Simulation summary

crystal & symmetry & system & theory & remark & result \\
\hline
wurtzite gallium nitride & P63mc, #186 & complex formed by a substitutional As impurity at the N site and a substitutional Li impurity at the Ga site, charge 0, atom: Li with 3 N at 1.91 to 1.94 Å, 1 As at 2.39 Å and 2 Ga at 2.55 Å, part of the defect & r2SCAN ΔSCF & such values missed their lab check, which had only other elements; HSE06 may give another structure & Li 1s binding energy minus that of lithium substituting for gallium in charge state -2 1.86 eV; Li 1s BE shift due to initial-state effects, relative to the Li-on-Ga defect at q = -2 2.22 eV; final-state component of the Li 1s CLS (vs. Li_Ga with q = -2) -0.36 eV \\
zincblende zinc selenide & F-43m, #216 & complex formed by a substitutional In impurity at the Zn site and a substitutional Li impurity at the Zn site, charge 0, atom: Li with 4 Se at 2.45 to 2.49 Å, part of the defect & r2SCAN ΔSCF & such values missed their lab check, which had only other elements & Li 1s binding energy minus that of lithium substituting for zinc in charge state -1 0.37 eV; Li 1s BE shift due to initial-state effects, relative to the Li-on-Zn defect at q = -1 0.37 eV; final-state component of the Li 1s CLS (vs. Li_Zn with q = -1) 0.00 eV \\